DFT results

Formula; System; Theory; Outward z-displacement of NH₃ at time 20.8 fs [Å]; Outward z-displacement of NH₃ at time 44.8 fs [Å]; Outward z-displacement of NH₃ at time 74.8 fs [Å]; Outward z-displacement of NH₃ at time 113.8 fs [Å]
aminated monoclinic HfO2(001), with 3.8 bridging NH2 and 3.8 bridging OH per nm², then modified (added HF: 5.7 per nm²); recoil ejection of NH3 from the surface, kick along the outward normal to the group NH3 as a whole, which has no covalent bonds to the surface and whose N lies 0.73 Å below the highest atom, 1.06 nm² cell at 0 K, one trajectory after a recoil of 0.6074 eV; r2SCAN molecular dynamics; 0.52; 1.01; 1.50; 2.01